Calculated properties

α-MgH2, (001) slab, 13.5 Å film by PBEsol+D3(BJ) -> ionization potential (IP) 5.3 eV